hydroxylated (0001) surface of wurtzite ZnO with 5.6 nm⁻² bridging OH, after F-for-OH exchange of 3.7 nm⁻², 1.08 nm² cell by r2SCAN+rVV10 (remark: from a provisional projection; the polar slab has an unscreened field) → mean F-Zn ICOHP for added F bonded to 3 Zn -0.98 eV, mean fluorine–zinc bond order (ICOBI) for added fluorine bound to 3 Zn 0.12